According to transition-state theory on HSE06-D3(BJ)//r2SCAN+rVV10, the reaction [CH3O3S]* + Ru(tmm)(CO)3 → [CH3O3S]Ru(tmm)(CO)2* + CO (Ru(tmm)(CO)3 = tricarbonyl(trimethylenemethane)ruthenium) at a full inhibitor layer of methanesulfonic acid (bound by MeSO3H + NH2* → CH3SO3* + NH3; 3.4 per nm²), less one molecule per cell, on amorphous Si3N4 surface with 4.3 NH2 nm⁻² and 4.3 NH nm⁻² (1.16 nm² cell, gas at 10 Pa) (remark: not checked against measurements; an unconfirmed saddle; its edge-sharing tetrahedra may be unusually reactive; one patch of a glass that a learned potential made; the slab has a lower form; with estimated vibrations) has a log10 of the site-normalized net reaction rate in s⁻¹ at 150 °C, with competing channels neglected of -15.5, a log10 of the site-normalized net reaction rate in s⁻¹ at 250 °C, with competing channels neglected of -12.6 and a log10 of the site-normalized net reaction rate in s⁻¹ at 350 °C, with competing channels neglected of -10.6.
At the transition-state theory on rev-vdW-DF2//r2SCAN+rVV10 level, the reaction Ru(tmm)(CO)3 → Ru(tmm)(CO)2* + CO* (Ru(tmm)(CO)3 = tricarbonyl(trimethylenemethane)ruthenium) at a full inhibitor layer of 1-hexyne (bound by BuCCH → C6H9* + ½ H2; 5.6 per nm²) on clean TiN (100) facet (1.78 nm² cell, gas at 10 Pa) (remark: not checked against measurements; a higher saddle may lie on the way; a spectator ligand has slipped on or left its metal; an unconfirmed saddle; its electronic state is in doubt; the inhibitors move aside, over an unknown barrier; the product can fall back, so it assumes a further step that takes 1 s; with estimated vibrations) shows a log10 of the site-normalized net reaction rate in s⁻¹ at 150 °C, with competing channels neglected of -33.4, a log10 of the site-normalized net reaction rate in s⁻¹ at 250 °C, with competing channels neglected of -29.6 and a log10 of the site-normalized net reaction rate in s⁻¹ at 350 °C, with competing channels neglected of -27.0.
At the transition-state theory on optB88-vdW//r2SCAN+rVV10 level, the reaction O-[C4H12NSi]* + Ru(EtCp)2 → O-Ru(EtCp)* + [C4H12NSi]EtCp (Ru(EtCp)2 = bis(ethylcyclopentadienyl)ruthenium) at a full inhibitor layer of bis(dimethylamino)dimethylsilane (bound by SiMe2(NMe2)2 + H* → SiC4H12N* + C2H7N; 2.1 per nm²), less one molecule per cell, on amorphous SiO2 with 4.1 OH/nm² (1.45 nm² cell, gas at 10 Pa) (remark: not checked against measurements; a higher saddle may lie on the way; an unconfirmed saddle; one patch of a glass that a learned potential made; the reference layer relaxed to a lower form; the slab has a lower form; with estimated vibrations) shows a log10 of the site-normalized net reaction rate in s⁻¹ at 150 °C, with competing channels neglected of -36.2, a log10 of the site-normalized net reaction rate in s⁻¹ at 250 °C, with competing channels neglected of -29.4 and a log10 of the site-normalized net reaction rate in s⁻¹ at 350 °C, with competing channels neglected of -25.2.
At the transition-state theory on rev-vdW-DF2//r2SCAN+rVV10 level, the reaction HfCl4 → HfCl4* (between the inhibitors) at a full inhibitor layer of (dimethylamino)trimethylsilane (bound by SiMe3(NMe2) → SiC5H14N* + ½ H2; 2.0 per nm²) on clean Mo(110) surface (1.54 nm² cell, gas at 10 Pa) (remark: not checked against measurements; from a constrained structure, not a true saddle; the inhibitors move aside, over an unknown barrier; the top may be a constrained point on the way into the layer; with estimated vibrations) shows a log10 of the site-normalized net reaction rate in s⁻¹ at 150 °C, with competing channels neglected of -0.7, a log10 of the site-normalized net reaction rate in s⁻¹ at 250 °C, with competing channels neglected of -0.8 and a log10 of the site-normalized net reaction rate in s⁻¹ at 350 °C, with competing channels neglected of -2.2.
At the transition-state theory on ωB97M-V//r2SCAN+rVV10 level, the reaction [C5HF6O2]* + Mo(CO)6 → [C5HF6O2]Mo(CO)5* + CO at a full inhibitor layer of hexafluoroacetylacetone (enol) (bound by Hhfac + OH* → C5HO2F6* + H2O; 2.7 per nm²), less one molecule per cell, on amorphous Al2O3 with 7.2 OH per nm² (1.11 nm² cell, gas at 10 Pa) (remark: not checked against measurements; one patch of a glass that a learned potential made; the slab has a lower form; with estimated vibrations) shows a log10 of the site-normalized net reaction rate in s⁻¹ at 150 °C, with competing channels neglected of -13.7, a log10 of the site-normalized net reaction rate in s⁻¹ at 250 °C, with competing channels neglected of -11.1 and a log10 of the site-normalized net reaction rate in s⁻¹ at 350 °C, with competing channels neglected of -9.4.
At the transition-state theory on rev-vdW-DF2//r2SCAN+rVV10 level, the reaction Mo(CO)5* + H2 → Mo(CO)4(H2)* + CO on a-Ta2O5 (4.7 OH nm⁻²) with adsorbed Mo(CO)5 formed from Mo(CO)6 by release of CO (1.27 nm² cell, gas at 10 Pa) (remark: not checked against measurements; one patch of a glass that a learned potential made; the adsorbed and transition states count from slightly different forms of the surface; the ligand could probably leave far faster unaided; the reference surface relaxed to a lower form; the saddle may be that of another motion; the slab has a lower form) shows a log10 of the site-normalized net reaction rate in s⁻¹ at 150 °C, with competing channels neglected of -6.6, a log10 of the site-normalized net reaction rate in s⁻¹ at 250 °C, with competing channels neglected of -4.2, a log10 of the site-normalized net reaction rate in s⁻¹ at 350 °C, with competing channels neglected of -2.6 and a log10 of the site-normalized net reaction rate in s⁻¹ at 450 °C, with competing channels neglected of -1.4.
At the transition-state theory on rev-vdW-DF2//r2SCAN+rVV10 level, the reaction [C6H6N]* + Ru(EtCp)2 → EtCp* + [C6H6N]Ru(EtCp) (Ru(EtCp)2 = bis(ethylcyclopentadienyl)ruthenium) at a full inhibitor layer of aniline (bound by aniline + OH* → C6H6N* + H2O; 3.6 per nm²), less one molecule per cell, on wz-CoO(0001) with 5.7 bridging OH nm⁻², as a model of the native oxide on cobalt (1.40 nm² cell, gas at 10 Pa) (remark: not checked against measurements; from a constrained structure, not a true saddle; this method nearly closes the oxide's gap; with estimated vibrations) shows a log10 of the site-normalized net reaction rate in s⁻¹ at 150 °C, with competing channels neglected of -31.0, a log10 of the site-normalized net reaction rate in s⁻¹ at 250 °C, with competing channels neglected of -24.5 and a log10 of the site-normalized net reaction rate in s⁻¹ at 350 °C, with competing channels neglected of -20.2.
According to transition-state theory on optB88-vdW//r2SCAN+rVV10, the reaction HfCp2Me2 → Hf(C5H5)2Me* + Me* (HfCp2Me2 = bis(cyclopentadienyl)dimethylhafnium) at a full inhibitor layer of (dimethylamino)trimethylsilane (bound by SiMe3(NMe2) → SiC5H14N* + ½ H2; 2.0 per nm²), less one molecule per cell, on clean W(110) surface (1.48 nm² cell, gas at 10 Pa) (remark: not checked against measurements; the product can fall back, so it assumes a further step that takes 1 s; with estimated vibrations) has a log10 of the site-normalized net reaction rate in s⁻¹ at 150 °C, with competing channels neglected of 4.1, a log10 of the site-normalized net reaction rate in s⁻¹ at 250 °C, with competing channels neglected of 1.0 and a log10 of the site-normalized net reaction rate in s⁻¹ at 350 °C, with competing channels neglected of -1.8.